* HfPt$_{2}$S$_{3}$Se$_{3}$, sheet: HSE06 (remark: doubtful) ionization energy 6.18 eV
* Bi$_{2}$Ca$_{2}$SSr$_{2}$ (100) surface (space group I4/mmm), 5.2 Å film: BEEF-vdW ionization energy 3.66 eV
* O$_{3}$TiTl$_{2}$ (100) surface (space group Pnma), 12.6 Å film: N12-SX ionization energy 5.51 eV
* Cd$_{2}$MgS$_{2}$Te (11$\bar{2}$0) surface (space group P3m1), 4.2 Å film: PBEsol+D3 ionization energy 5.92 eV